Calculated properties

## the reaction RuOF4* → RuOF3* + F* on Ru(0001) precovered with 11.8 H per nm², 1.02 nm² cell
harmonic transition-state theory on optB88-vdW//rev-vdW-DF2 results
remark: the same calculation in rev-vdW-DF2 missed its lab check on clean surfaces' barriers; may be too fast, as any rise to the separated fragments isn't counted
log10 of the forward rate coefficient in s⁻¹ at 200 °C: 12.4
log10 of the forward rate coefficient in s⁻¹ at 300 °C: 12.5
log10 of the forward rate coefficient in s⁻¹ at 400 °C: 12.6
log10 of the reactive uptake coefficient at 300 °C, excluding site blocking by the layer: 0.0

## thermal ALD of CuAl on Al/Cu-terminated η2-CuAl(001) (axes b < c < a) from Cu(P(CH3)3)Cp, then AlI3, then H2, doses: 10 Pa for 2 s then 100 Pa for 10 s then 100 Pa for 10 s, with 5 s purges
a mean-field microkinetic model on RPBE//rev-vdW-DF2 (worse than guessing on published processes) results
remark: this model missed its lab check; the precursor already loosens a ligand as it lands; the model has no sink for the precursor's carbon, so any that stays limits growth; self-limited growth, off the film's composition, with solid C favoured
net Al GPC at 300 °C: 0.00 atoms/nm²
net Cu GPC at 300 °C: 0.79 atoms/nm²

## SiH2Cl2 adsorbed on β-Si3N4(10-10) with 4.5 NH2 and 4.5 NH per nm², coverage 0.76 per nm², intact
r2SCAN+rVV10 results
E_def(surface): 1.11 eV
adsorbate deformation energy: 2.39 eV
adsorbate-surface interaction energy E_int at the adsorbed geometry: -4.41 eV
nonlocal correlation contribution to the adsorption energy (dispersion): -0.37 eV
change in zero-point energy upon adsorption: 0.08 eV
maximum harmonic frequency of the adsorbate: 2383 cm⁻¹

## the aqueous cleavage of the B-N bond of B(NH2)(OH)-NHB(NH2)2 (a cluster model of boron nitride) by H3PO4, 3 further explicit waters, etchant at 1 mol/L, an alternative to the lowest path found, associative path
r2SCAN-D4/SMD//B3LYP-D4 results
remark: this method missed its lab check
Gibbs free energy barrier at 25 °C (largest rise from the reactants or any preceding minimum): 41.8 kJ/mol

## *CH2CC → *CHCC + *H on the Al/Ru-terminated RuAl(110) facet
rev-vdW-DF2 results
remark: this method missed its lab check
activation barrier relative to the adsorbed reactant: 0.47 eV

## AlCTa2 in P6_3/mmc, interstitial B diffusion, resting state: B_C + kicked-out C
r2SCAN+rVV10 on rescaled r2SCAN geometries results
remark: not checked against measurements; the lowest interstitial has a host atom off its site, which may take a high barrier to reach; in the undisturbed crystal it would dissolve less, bind to vacancies more strongly and perhaps move faster; reaching this path from the most stable site may cost more
3D migration energy barrier Em without zero-point correction: 4.52 eV
3D diffusion barrier with r2SCAN zero-point correction: 4.49 eV

## antiferrodistortive O3SrTi, Cd on the Ti site (Cd_Ti), charge -1, spin 1/2, about C1 symmetry, nucleus: O with 2 Ti at 1.89 to 2.06 Å and 2 Sr at 2.72 to 2.74 Å, 2.69 Å from the atom with the most spin
HSE06 hybrid DFT results
remark: this charge is never the stable one; some of the distortion may be the host's own; the sign means little, as η is near 1
oxygen-17 quadrupole coupling constant (QCC): 1.13 MHz
quadrupole asymmetry parameter: 0.92

## solid Cr(C16H22Si2) (C16H22Si2 has SMILES C[Si](C)(c1ccccc1)[Si](C)(C)c1ccccc1), molecular solid, orthorhombic Pnma, 4 formula units per unit cell
rev-vdW-DF2 results
remark: this method missed its lab check on differences between like compounds; this functional's sublimation energies depend on the pseudopotentials
static sublimation energy without vibrational contributions: 122.2 kJ/mol
ΔH_sub(298 K): 117.3 kJ/mol
cohesive energy of the crystal relative to unrelaxed molecules: 124.3 kJ/mol
negative of the monomer deformation energy in the crystal (−E_def): -2.1 kJ/mol